r²SCAN gives ZnAgPd6 (C2/m, No. 12) a Pd-4d N(EF) per eV per Pd atom of 1.01, an Ag-4d N(EF) per eV per Ag atom of 0.086 and a Zn-3d N(EF) per eV per Zn atom of 0.005.
r²SCAN predicts that Ni8As (I4/mmm) has an avg. Bader charge (Ni) of 0.02 e and an avg. Bader charge (As) of -0.16 e.